r²SCAN with half a core hole predicts that an O atom (neighbours Ga at 1.87 Å (which has 4 O), Zn at 1.89 Å (3 O), Zn at 1.99 Å (4 O), Zn at 2.37 Å (4 O); 2.66 Å from the defect) at an O vacancy (charge +2; the missing O was bonded to 1 Ga and 2 Zn; nearest metals Zn at 2.2 Å, Zn at 2.3 Å, Ga at 2.7 Å, Ga at 3.1 Å and Zn at 3.3 Å) in non-crystalline Ga-Zn oxide of metal composition Ga:Zn = 1:5 (1 eV broadening, energy scale calibrated to ZnO's measured peak) (remark: not checked against measurements; a learned potential made the glass; includes a lasting rearrangement of the glass) has a peak cross-section of the O K-edge absorption (1st of 3 peaks) of 1.08 Mb, a peak cross-section of the O K-edge absorption (2nd of 3 peaks) of 0.98 Mb and a peak cross-section of the O K-edge absorption (3rd of 3 peaks) of 0.61 Mb.

r²SCAN with half a core hole predicts that an O atom (neighbours Ga at 1.83 Å (which has 4 O), Zn at 1.98 Å (4 O), In at 2.09 Å (5 O)) in amorphous InGaZnO4 of low density (4.75 g/cm³) (defect-free, quenched sample 7, 1 eV broadening, energy scale calibrated to ZnO's measured peak) (remark: not checked against measurements; a learned potential made the glass) has a peak cross-section of the O K-edge absorption (1st of 4 peaks) of 1.07 Mb, a peak cross-section of the O K-edge absorption (2nd of 4 peaks) of 0.86 Mb, a peak cross-section of the O K-edge absorption (3rd of 4 peaks) of 0.73 Mb and a peak cross-section of the O K-edge absorption (4th of 4 peaks) of 0.49 Mb.

LAK with a full core hole on r²SCAN geometries gives an O atom (neighbours Ga at 1.84 Å (which has 4 O), In at 2.01 Å (4 O), In at 2.31 Å (6 O)) in amorphous 2:1:3 indium-gallium-zinc oxide (defect-free, quenched sample 6, 1 eV broadening, energy scale calibrated to ZnO's measured peak) (remark: not checked against measurements; a learned potential made the glass) a peak cross-section of the O K-edge absorption (1st of 2 peaks) of 0.93 Mb and a peak cross-section of the O K-edge absorption (2nd of 2 peaks) of 0.51 Mb.

r²SCAN with half a core hole predicts that an O atom (neighbours Zn at 1.98 Å (which has 4 O), Zn at 2.00 Å (5 O), In at 2.21 Å (6 O), In at 2.36 Å (6 O)) in non-crystalline In-Zn oxide of metal composition In:Zn = 1:2 (defect-free, quenched sample 7, 1 eV broadening, energy scale calibrated to ZnO's measured peak) (remark: not checked against measurements; a learned potential made the glass) has a peak cross-section of the O K-edge absorption (1st of 3 peaks) of 0.85 Mb, a peak cross-section of the O K-edge absorption (2nd of 3 peaks) of 1.31 Mb and a peak cross-section of the O K-edge absorption (3rd of 3 peaks) of 0.42 Mb.